{"formula": "GaAl2P3", "sg": "Imm2", "case": "(010) surface, 5.8 Å film", "xc": "DFT (PBE)", "surface energy [J/m²]": 0.97}
{"formula": "PbSiGe2", "sg": "R3m", "xc": "DFT (PBE)", "density of states within about 0.4 eV of the Fermi level [states/eV per atom]": 0.171}